1. V2MgO6(110) (space group C2/m, monoclinic), 9.8 Å thick film: PBEsol surface energy 0.58 J/m²
2. Ca2N, (11-20) slab, approx. thickness 9 Å, Sr instead of the outermost Ca: rVV10 work function 2.60 eV
3. 2H-CuInO2 (space group P63/mmc), (11-20) surface, 6.6 Å film: PBEsol calculated band gap 0.35 eV
4. SnSSe (space group P6_3mc, hexagonal), two-dimensional crystal, 1 ML: PBE+D3(BJ) (remark: doubtful) electron affinity 5.36 eV
5. Bi2AlGa (space group P1, triclinic), arsenic incorporated on the bismuth sublattice (AsBi) (site 6 of 6), on 1 of 12 sublattice sites: r2SCAN calculated gap between filled and empty levels 0.029 eV
6. Y, (0001) slab, approx. thickness 11 Å, Zr instead of the outermost Y: PBE density of states within about 0.2 eV of the Fermi level 1.930 states/eV per atom
7. Ge2STe (space group Cm), (010) surface, 10.0 Å film: TPSS electron affinity 4.08 eV
8. GaAlTe2, lead incorporated on the gallium sublattice (PbGa) in a sheet, Pb doping level: 20%: LDA work function 4.49 eV
9. LiAsSe2 (space group C2/m, monoclinic), neutral lithium interstitial (Li_{i}), vs. pure elements, 32 atoms/cell: PBE (remark: doubtful: it includes the strain energy of another functional's geometry) formation energy -1.16 eV
10. RhCo2 (space group P-3m1): LDA calculated band gap 0.00 eV
11. Ga6P3Sb2As (space group C2), (100) surface, 12.3 Å film: HSE06@PBE electron affinity 3.80 eV
12. As2Se3, two-dimensional crystal: PBE formation energy -0.11 eV per atom
13. PtSnSe4 (space group P-3m1, trigonal), neutral antisite tin on the selenium sublattice (SnSe) (next to 3 Sn), vs. pure elements, 24 atoms/cell: MACE-MPA-0 (machine-learned potential) (remark: doubtful: it includes the strain energy of another functional's geometry) formation energy 1.00 eV
14. Ge2Bi2S2Te3 (space group Cm, monoclinic): SevenNet-0 (machine-learned potential) formation energy -0.18 eV per atom
15. NiPtCo(010) (space group Imm2, orthorhombic), 5.4 Å thick film: vdW-DF-cx density of states within about 0.2 eV of the Fermi level 1.431 states/eV per atom, spin polarisation near the Fermi level -66.68 %, largest spin moment on one atom 1.934 μB
16. Ru4GeSi3 (space group R3), neutral Ge-on-Si antisite, 32-atom cell: PBE calculated widest gap near the Fermi level 0.208 eV, calculated gap between filled and empty levels 0.208 eV